With r²SCAN, we obtain for a Cd–O defect pair (CdIn–OP) in zinc-blende indium phosphide (charge 0) (remark: HSE06 may give another structure) a Bader charge of In (mean over 3 atoms 2.9 Å from the defect's centre) of 0.99 e, a Bader charge of P (mean over 3 atoms 3.3 Å from the defect's centre) of -0.82 e, a Bader charge of P (mean over 5 atoms 4.2 Å from the defect's centre) of -0.83 e, a Bader charge of In (mean over 2 atoms 4.4 Å from the defect's centre) of 0.82 e and a Bader charge of P (mean over 3 atoms 5.1 Å from the defect's centre) of -0.83 e.